{"compound": "boundary diffusion of Ta along the Σ5 (001) TGB in face-centered cubic Rh", "method": "r2SCAN", "remark": "this method missed its lab check", "segregation energy, E_seg, with respect to the most stable bulk site in Rh (negative for attraction) [eV]": -0.18}